Simulation summary

crystal  system  theory  remark  result
amorphous InGaZnO4  H atom (neighbours Ga at 1.66 Å (which has 4 O), Ga at 1.83 Å (4 O); nearest O at 2.38 and 2.40 Å) at an O vacancy holding one H (charge -1; as H on metal; the missing O was bonded to 2 Ga and 1 Zn; nearest metals Ga at 1.4 Å, Zn at 1.9 Å, Ga at 2.3 Å, Ga at 3.0 Å and Zn at 3.4 Å)  HSE06 on r2SCAN geometries  such values missed their lab check, which had only other elements; a learned potential made the glass; it may ionize in a larger cell; metals trap two of the electrons, and in HSE06 such forms are almost never as stable as charge +1  quadrupole coupling C_Q of ²H 0.051 MHz; field-gradient asymmetry η 0.73
bare Si0.5Ge0.5(100), with buckled dimers (p(2×2))  etch step (*Ge)2(*SiF)GeF → the surface without it + GeF2(g) (GeF2 leaving, with its neighbour's F; once the site has reacted with 1 F2), 1.22 nm² cell  HSE06-D3(BJ)//r2SCAN+rVV10  r2SCAN+rVV10 missed its lab check on barriers; for the first to leave a perfect terrace; it's only for a move to another site; one random arrangement of the alloy; other bonds change too; the saddle covers only part of the step; the saddle may be that of another motion  activation barrier 3.96 eV; reverse barrier (from an intermediate) 0.61 eV; overall barrier (largest rise from any state to a later one, desorption included) 4.88 eV